r2SCAN gives Si₅CGe₄ in R3m, no. 160 (uniaxial [1-100] strain of +3%) an a of 3.851 angstrom, a cell parameter along the c axis of 46.38 angstrom, a volumetric mass density of 3.780 g/cm^3, a mean NN distance of 2.266 angstrom, a minimum first-shell distance around C of 2.014 angstrom and a distance from carbon to the furthest atom in its first coordination sphere of 2.409 angstrom.

SevenNet-0 (machine-learned potential) gives InGaPSb in Pmm2, no. 25 (in the InGaAsSb lattice) (remark: without LO-TO splitting) a highest optical phonon frequency at Γ of 257 cm-1.

PBEsol gives LiHgB₁₂ in P6/mmm, no. 191 (in the LiHgC₁₂ lattice) (remark: doubtful: it relaxed to a cell whose proportions differ from the given one's by over 8%) a density of states within about 0.4 eV of the Fermi energy of 0.393 states/eV per atom.

PBE predicts that a freestanding sheet of WSSe (remark: doubtful) has an ionization energy of 5.78 eV.

PBE predicts that half-Heusler MgNiBi (under 1 GPa pressure) has a cell volume per atom of 20.3 Å³/atom.

r2SCAN predicts that Cs₂AuSbI₆ in P4/mmm, no. 123 has a formation energy from the elements of -0.99 eV atom⁻¹.

RPBE gives C3Si2 in R3m (remark: doubtful) a density of states within about 0.2 eV of the Fermi energy of 0.196 states/eV per atom.

MACE-MPA-0 (machine-learned potential) predicts that Zr2MoN3 in Immm has a compression modulus of 248 GPa.

PBEsol gives La₃V₃Tl₂C₂ in P-4m2, no. 115 a density of states within about 0.2 eV of the Fermi energy of 0.825 states/eV per atom, an electron spin polarization in an energy window around EF of 29.40 % and a highest spin magnetic moment among all atomic sites of 1.635 Bohr magnetons.

PBEsol predicts that FeCoB in Fmmm, no. 69 ((100) plane strained biaxially by +0.8%) has a density of states within about 0.2 eV of the Fermi energy of 0.807 states/eV per atom, an electron spin polarization in an energy window around EF of -16.05 %, a highest spin magnetic moment among all atomic sites of 1.791 Bohr magnetons, a ΔE vs. the undeformed cell of 1.638 meV atom⁻¹ and a mean in-plane normal stress in the tension-positive convention of 4.038 GPa.

r2SCAN predicts that a sheet of CeLaTe6 (+0.5% biaxial strain in its plane) (remark: doubtful) has a magnetic moment per atom of 0.10 μ_B/atom.

r2SCAN gives SrAl₂B₂O₇ in R32, no. 155 a formation energy from the elements of -3.11 eV atom⁻¹.